CaZnMn2N4 [R3m] was studied in r2SCAN, where its net magnetic moment equals 0.0 μB/atom.